Computed values

Within r²SCAN, cubic titanium mononitride (TiN) [No. 225] (in shear on (001) along [110], other stresses relaxed) is found to have a true shear stress at a shear strain of 1.4% of 2.58 GPa, a true shear stress at a shear strain of 3.5% of 6.39 GPa, a true shear stress at a shear strain of 7% of 12.5 GPa, a true shear stress at a shear strain of 10.5% of 18.5 GPa, a true shear stress at a shear strain of 14% of 24.2 GPa and a true shear stress at a shear strain of 17.5% of 29.3 GPa. Within RPBE, an ordered alloy with Ga substituting for 1 of 16 Si atoms in elemental silicon (Si) [No. 227] (neutral Si15Ga cell of symmetry F-43m, in shear on (111) along [11-2], other stresses relaxed) is found to have a true shear stress at a shear strain of 1.4% of 0.52 GPa, a true shear stress at a shear strain of 3.5% of 1.30 GPa, a true shear stress at a shear strain of 7% of 2.63 GPa, a true shear stress at a shear strain of 10.5% of 3.91 GPa, a true shear stress at a shear strain of 14% of 5.07 GPa and a true shear stress at a shear strain of 17.5% of 5.98 GPa.